Relaxed structures from a DFT study of GeCl4 adsorbed on bare monoclinic ZrO2(-111)

They can include metastable forms and reference structures, such as a clean host or a free molecule. Learned potentials proposed many of the starting structures, and made any amorphous part.

A slab (Cl4GeO72Zr36), relaxed in r2SCAN+rVV10 with the first 36 atoms held:
113
Lattice="11.9703 0 0 -4.9808 11.1149 0 0 0 30" pbc="T T F"
O 8.003 3.232 5
O 2.352 6.937 5
O -3.298 10.642 5
O 10.682 0.442 5.446
O 5.032 4.147 5.446
O -0.619 7.852 5.446
O 4.436 0.532 5.537
O -1.214 4.237 5.537
O 5.106 7.942 5.537
O 8.232 0.659 5.926
Zr 9.528 2.347 5.899
O 2.582 4.364 5.926
Zr 3.877 6.052 5.899
O -3.069 8.069 5.926
Zr -1.773 9.757 5.899
O 1.8 2.027 6.142
O 8.12 5.732 6.142
O 2.47 9.437 6.142
Zr 3.832 2.599 6.155
Zr -1.819 6.304 6.155
Zr 4.501 10.009 6.155
Zr 6.307 0.128 6.431
Zr 0.589 0.353 6.428
Zr 0.657 3.833 6.431
Zr 6.909 4.058 6.428
Zr 6.976 7.538 6.431
Zr 1.258 7.763 6.428
O 5.876 2.143 6.948
O 0.226 5.848 6.948
O 6.546 9.553 6.948
O -0.562 2.257 7.149
O 5.758 5.962 7.149
O 0.108 9.667 7.149
O 8.593 3.098 7.498
O 2.943 6.803 7.498
O -2.708 10.508 7.498
O 3.772 2.958 8.138
O -1.877 6.663 8.146
O 4.436 10.331 8.134
O 6.689 0.208 8.5
O 1.041 3.924 8.515
O 7.362 7.618 8.526
O 0.242 0.3 8.734
O 6.564 4.02 8.741
O 0.911 7.708 8.736
Zr 5.533 2.069 9.049
Zr -0.121 5.782 9.066
Zr 6.223 9.476 9.054
O 4.247 0.479 9.204
O -1.399 4.175 9.209
Zr -0.274 2.289 9.28
Zr 6.034 6.005 9.334
O 4.936 7.874 9.281
Zr 0.398 9.701 9.282
Zr 8.617 3.583 9.482
Zr 2.961 7.3 9.518
Zr -2.687 11.015 9.519
O 9.732 1.721 9.557
O 4.077 5.43 9.583
O -1.553 9.139 9.596
Zr 8.445 0.127 9.741
Zr 2.796 3.832 9.76
Zr -2.826 7.555 9.782
O 1.786 1.891 10.058
O 8.114 5.593 10.076
O 2.451 9.287 10.069
O 7.283 1.968 10.28
O 1.648 5.688 10.314
O -3.991 9.387 10.303
O 5.239 10.408 10.628
O 4.582 2.974 10.671
O -1.082 6.651 10.694
O -0.254 2.767 11.306
O 0.423 10.242 11.287
O 6.038 6.335 11.423
O 8.869 3.589 11.593
O 3.279 7.333 11.691
O -2.435 11.059 11.661
O 8.111 0.06 11.832
O 2.455 3.741 11.857
O -3.189 7.441 11.885
Zr 7.846 5.432 12.229
Zr 1.446 1.817 12.369
Zr 7.673 2.047 12.374
Zr 2.02 5.742 12.401
Zr 2.065 9.259 12.36
Zr -3.629 9.468 12.421
O 0.885 7.568 12.624
Zr 5.169 10.699 12.611
O 0.206 0.129 12.681
Zr 4.52 3.306 12.658
Zr -1.148 6.995 12.73
O 6.345 8.855 12.65
O 6.582 3.886 12.777
O 5.756 1.544 12.852
Zr -1.174 3.492 12.914
Zr 5.021 7.303 12.946
Zr -0.535 10.963 12.891
O 0.135 5.23 12.965
O -2.32 5.31 13.198
O -1.68 9.097 13.154
O 9.556 1.663 13.254
O 3.319 1.751 13.348
O 3.923 5.336 13.264
O 3.945 9.194 13.287
O 0.36 2.63 13.804
O 0.999 10.09 13.788
O 7.031 6.461 13.919
Cl 7.705 9.407 15.326
Ge 7.473 7.198 15.434
Cl -2.191 7.027 15.463
Cl 5.007 7.556 15.545
Cl 7.32 6.241 17.331

A slab (Cl4GeO72Zr36), relaxed in r2SCAN+rVV10 with the first 36 atoms held:
113
Lattice="11.9703 0 0 -4.9808 11.1149 0 0 0 30" pbc="T T F"
O 8.003 3.232 5
O 2.352 6.937 5
O -3.298 10.642 5
O 10.682 0.442 5.446
O 5.032 4.147 5.446
O -0.619 7.852 5.446
O 4.436 0.532 5.537
O -1.214 4.237 5.537
O 5.106 7.942 5.537
O 8.232 0.659 5.926
Zr 9.528 2.347 5.899
O 2.582 4.364 5.926
Zr 3.877 6.052 5.899
O -3.069 8.069 5.926
Zr -1.773 9.757 5.899
O 1.8 2.027 6.142
O 8.12 5.732 6.142
O 2.47 9.437 6.142
Zr 3.832 2.599 6.155
Zr -1.819 6.304 6.155
Zr 4.501 10.009 6.155
Zr 6.307 0.128 6.431
Zr 0.589 0.353 6.428
Zr 0.657 3.833 6.431
Zr 6.909 4.058 6.428
Zr 6.976 7.538 6.431
Zr 1.258 7.763 6.428
O 5.876 2.143 6.948
O 0.226 5.848 6.948
O 6.546 9.553 6.948
O -0.562 2.257 7.149
O 5.758 5.962 7.149
O 0.108 9.667 7.149
O 8.593 3.098 7.498
O 2.943 6.803 7.498
O -2.708 10.508 7.498
O 3.771 2.938 8.137
O -1.876 6.66 8.136
O 4.441 10.365 8.139
O 6.693 0.212 8.519
O 1.041 3.921 8.507
O 7.361 7.623 8.512
O 0.241 0.302 8.734
O 6.561 4.005 8.737
O 0.915 7.72 8.741
Zr -0.113 5.772 9.049
Zr 6.207 9.48 9.048
Zr 5.55 2.07 9.056
O 4.259 0.469 9.247
O -1.407 4.179 9.199
O 4.926 7.88 9.215
Zr -0.274 2.295 9.281
Zr 6.045 5.994 9.292
Zr 0.384 9.706 9.322
Zr 8.61 3.601 9.529
Zr 2.969 7.296 9.496
Zr -2.686 11.012 9.512
O 9.745 1.725 9.602
O 4.083 5.431 9.573
O -1.568 9.129 9.593
Zr 8.455 0.149 9.762
Zr 2.798 3.836 9.751
Zr -2.854 7.529 9.755
O 1.784 1.884 10.064
O 8.098 5.589 10.068
O 2.462 9.297 10.078
O 7.297 1.975 10.317
O 1.647 5.689 10.292
O -4.002 9.391 10.297
O 4.578 2.99 10.649
O -1.089 6.647 10.662
O 5.236 10.358 10.662
O -0.229 2.855 11.281
O 6.05 6.452 11.326
O 0.407 10.124 11.371
O 3.26 7.348 11.64
O 8.863 3.629 11.674
O -2.371 11.041 11.665
O 2.466 3.773 11.841
O -3.205 7.44 11.848
O 8.109 0.036 11.861
Zr 2.184 9.173 12.262
Zr 1.413 1.858 12.359
Zr 7.685 2.027 12.449
Zr 7.754 5.515 12.385
Zr 2.031 5.77 12.386
Zr -3.619 9.448 12.375
O 0.241 0.158 12.618
Zr 4.512 3.302 12.634
Zr -1.137 7.011 12.644
O 0.9 7.593 12.615
Zr 5.199 10.715 12.644
O 5.694 1.476 12.744
O 6.548 3.822 12.753
Zr -1.186 3.561 12.888
O 0.124 5.259 12.9
Zr 5.146 7.233 12.936
O 6.445 8.935 12.899
Zr -0.616 11.008 12.911
O 9.687 1.66 13.132
O -1.735 9.032 13.231
O 3.284 1.783 13.307
O -2.333 5.449 13.339
O 3.911 5.374 13.261
O 3.991 9.146 13.317
O 0.342 2.677 13.785
O 6.674 6.359 13.814
O 1.108 10.078 13.844
Cl 7.756 0.918 15.172
Ge 1.363 10.313 15.621
Cl -0.814 11.043 15.613
Cl 2.032 8.225 15.837
Cl 1.496 10.698 17.774

A slab (Cl4GeO72Zr36), relaxed in r2SCAN+rVV10 with the first 36 atoms held:
113
Lattice="11.9703 0 0 -4.9808 11.1149 0 0 0 30" pbc="T T F"
O 8.003 3.232 5
O 2.352 6.937 5
O -3.298 10.642 5
O 10.682 0.442 5.446
O 5.032 4.147 5.446
O -0.619 7.852 5.446
O 4.436 0.532 5.537
O -1.214 4.237 5.537
O 5.106 7.942 5.537
O 8.232 0.659 5.926
Zr 9.528 2.347 5.899
O 2.582 4.364 5.926
Zr 3.877 6.052 5.899
O -3.069 8.069 5.926
Zr -1.773 9.757 5.899
O 1.8 2.027 6.142
O 8.12 5.732 6.142
O 2.47 9.437 6.142
Zr 3.832 2.599 6.155
Zr -1.819 6.304 6.155
Zr 4.501 10.009 6.155
Zr 6.307 0.128 6.431
Zr 0.589 0.353 6.428
Zr 0.657 3.833 6.431
Zr 6.909 4.058 6.428
Zr 6.976 7.538 6.431
Zr 1.258 7.763 6.428
O 5.876 2.143 6.948
O 0.226 5.848 6.948
O 6.546 9.553 6.948
O -0.562 2.257 7.149
O 5.758 5.962 7.149
O 0.108 9.667 7.149
O 8.593 3.098 7.498
O 2.943 6.803 7.498
O -2.708 10.508 7.498
O 3.78 2.975 8.133
O -1.877 6.658 8.135
O 4.44 10.364 8.138
O 6.698 0.217 8.511
O 1.046 3.924 8.513
O 7.364 7.62 8.514
O 0.243 0.31 8.743
O 6.562 4.018 8.74
O 0.912 7.715 8.729
Zr -0.11 5.769 9.045
Zr 6.213 9.486 9.04
Zr 5.55 2.071 9.061
O 4.249 0.472 9.171
O -1.4 4.176 9.202
O 4.924 7.877 9.206
Zr -0.275 2.306 9.314
Zr 6.036 6.003 9.314
Zr 0.394 9.71 9.281
Zr 8.614 3.575 9.502
Zr 2.963 7.322 9.501
Zr -2.681 11.03 9.517
O 9.746 1.719 9.593
O 4.099 5.433 9.635
O -1.558 9.136 9.602
Zr -2.842 7.557 9.742
Zr 8.438 0.144 9.774
Zr 2.805 3.822 9.757
O 1.778 1.899 10.076
O 8.112 5.583 10.08
O 2.442 9.306 10.065
O 7.309 1.99 10.299
O 1.653 5.695 10.296
O -4.002 9.393 10.292
O 4.52 2.892 10.655
O -1.077 6.659 10.651
O 5.228 10.336 10.655
O -0.235 2.836 11.336
O 0.415 10.255 11.294
O 6.117 6.552 11.363
O 3.288 7.372 11.64
O -2.378 11.048 11.644
O 8.943 3.659 11.65
O -3.188 7.452 11.838
O 8.082 0.072 11.864
O 2.478 3.767 11.875
Zr 7.875 5.451 12.244
Zr 1.433 1.844 12.382
O 6.496 3.932 12.365
Zr 2.026 5.771 12.363
Zr 2.089 9.3 12.361
Zr -3.6 9.459 12.372
Zr 7.724 2.091 12.474
Zr 4.524 3.316 12.644
Zr -1.108 7.043 12.626
O 0.916 7.596 12.596
Zr 5.221 10.703 12.622
O 0.264 0.129 12.657
O 5.782 1.575 12.895
O 0.145 5.258 12.941
Zr 5.024 7.321 12.851
Zr -0.519 11.004 12.895
O 9.763 1.545 13.03
Zr -1.192 3.536 12.993
O 6.469 8.864 12.953
O 3.946 5.425 13.211
O 3.317 1.743 13.347
O -2.297 5.521 13.286
O -1.733 9.072 13.256
O 3.978 9.165 13.311
O 0.366 2.658 13.832
O 0.996 10.091 13.796
O 6.689 6.205 13.939
Cl 8.353 3.29 14.724
Ge 6.149 5.641 15.472
Cl 5.122 3.747 15.553
Cl 4.624 7.162 15.816
Cl 7.518 5.792 17.061
